Calculated properties

gaseous LaCl3(thf)⁺, doublet, cation of: trichloro(tetrahydrofuran)lanthanum / ωB97X-D3(BJ) / charge on the La atom from Hirshfeld population analysis (HPA): 0.96 e / Hirshfeld q_min(Cl): -0.26 e / most positive Cl net atomic charge by Hirshfeld partitioning: -0.05 e / net Hirshfeld charge of the tetrahydrofuran ligand: 0.39 e / Hirshfeld spin population on the La atom: 0.01 / min. Hirshfeld spin on one Cl atom: 0.00